Calculated properties

compound & space group & case & method & remark & maximum zone-center phonon frequency (no LO-TO splitting) [cm^-1] \\
\hline
Li3InAl2S6 & I-4 & on the lattice of Li3InAl2Se6 & r2SCAN & without LO-TO splitting & 442 \\
V2GaC & P63/mmc & - & HSE06 & without LO-TO splitting & 716 \\
LaNi3Cu2 & P6/mmm & +2.4% biaxial strain in the (0001) plane, other dimensions held & PET-OMat-S (machine-learned potential) & without LO-TO splitting & 267 \\
ScAl$_{5}$N$_{6}$ & P3m1 & -3% (0001) biaxial strain & PBEsol & without LO-TO splitting & 863 \\
MoCl6 & P-31m & - & LDA & without LO-TO splitting & 399 \\
Ruddlesden–Popper Sr$_{4}$Ti$_{3}$O$_{10}$ & - & -1% (001) biaxial strain & r2SCAN+D3(BJ) & without LO-TO splitting & 736 \\
Ti$_{3}$Cu & Pm$\bar{3}$n & using the Ti$_{3}$Au cell parameters & MACE-MPA-0 (machine-learned potential) & without LO-TO splitting & 255 \\
MgZn$_{7}$S$_{6}$Se$_{2}$ & P3m1 & - & PBEsol & without LO-TO splitting & 395 \\
Be$_3$PbTeSSe$_2$ & Cm, #8 & - & MACE-MPA-0 (machine-learned potential) & without LO-TO splitting & 450 \\
CsLaS2 & R-3m & on the lattice of CsErS2 & r2SCAN & without LO-TO splitting & 285 \\
Rb$_{2}$HfCl$_{4}$Br$_{2}$ & I4/m & - & r2SCAN & without LO-TO splitting & 313 \\
MoWAl & I4mm & - & PBEsol & without LO-TO splitting & 344 \\
ZnBeSe$_{2}$ & I$\bar{4}$2d & - & r2SCAN & without LO-TO splitting & 512 \\
CdZnHg$_{2}$STe$_{3}$ & Amm2 & -2.4% (001) biaxial strain & vdW-DF2 & without LO-TO splitting & 201 \\
Y$_{4}$AsBiSb$_{2}$ & Cmmm & -3.6% (001) biaxial strain & HSE06 & without LO-TO splitting & 219 \\
AgHg$_{2}$Cu$_{3}$ & P$\bar{3}$m1 & - & HSE06 & without LO-TO splitting & 160 \\